Calculated properties

r2SCAN+rVV10 run on Zn3Sn2CuO6 (P4mm) finished: heat of formation = -1.21 eV/atom
MS0 run on As2O2Se (I4/mmm) finished: heat of formation = -0.50 eV/atom